Calculated properties

r2SCAN+rVV10 predicts that a restructured surface of fluorine-containing amorphous Al2O3 following uptake of 7.2 HF per nm² (1.11 nm² cell) (remark: a rebuilt layer, which a real surface needn't reach; from a provisional projection; one patch of a glass that a learned potential made) has a mean ICOHP in the starting surface of the oxygen–aluminum back bonds that remain intact, surface O subsequently bonded to 1 added H of -6.19 eV and a mean ICOHP per intact O–Al back bond in the modified surface, surface O carrying 1 added H of -5.70 eV.
r2SCAN+rVV10 predicts that initially bare Al(100), after adsorbing 6.3 O per nm² (1.27 nm² cell) (remark: a rebuilt layer, which a real surface needn't reach; from a provisional projection) has an average back-bond ICOHP to Al before surface modification (bonds that stay intact, surface Al that receives 1 added O) of -2.06 eV and a mean ICOHP of the intact Al–Al back bonds after modification, for surface Al bonded to 1 added O of -1.62 eV.
r2SCAN+rVV10 predicts that pristine AlN(10-10) after adsorption of 4.3 HF/nm² (0.93 nm² cell) (remark: from a provisional projection) has a mean ICOHP in the starting surface of the nitrogen–aluminum back bonds that remain intact, surface N subsequently bonded to 1 added H of -6.81 eV and a mean ICOHP per intact N–Al back bond in the modified surface, surface N carrying 1 added H of -5.54 eV.